[PBE0+SOC] Na2TiSe3 in Imm2: calculated electronic band gap = 3.2 eV
[hybrid DFT (HSE06)] antiperovskite InNNi3: calculated electronic band gap = 0.0 eV